Computed values

At the r2SCAN meta-GGA level, orthorhombic AlLaS3 [Pnma] shows a shear modulus of 48 GPa and a Young's modulus of 121 GPa.
At the r2SCAN meta-GGA level, orthorhombic V4C2P [Cmcm] shows a shear modulus of 119 GPa and a Young's modulus of 308 GPa.
According to r2SCAN meta-GGA, trigonal Hg2ScLaLi2Sb4 [P-3m1] has a shear modulus of 27 GPa and a Young's modulus of 69 GPa.
According to r2SCAN+U, rhombohedral AlCo3Cu4O8 [R-3m] has a shear modulus of 77 GPa and a Young's modulus of 204 GPa.